| Compound | Case | Method | Remark | Core-level C 1s binding energy (from the vacuum level of the adsorbate-free surface, calibrated to one measured line) [eV] |
|---|---|---|---|---|
| hydroxyl-covered (0001) face of alpha-Al$_2$O$_3$ bearing 15.3 bridged OH groups per square nanometre | C atom (in CH3In; bonded to 3 H and In) of the adsorbed product of the step O-H* + O-InMe2* → (O)2InMe* + CH4 (earlier: InMe3 binds at O-H and loses Me as CH4), adsorption density 0.73 nm⁻² | r2SCAN ΔSCF on r2SCAN+rVV10 geometries | its lab check passed, but had no case like this; the product may have lower forms | 288.56 |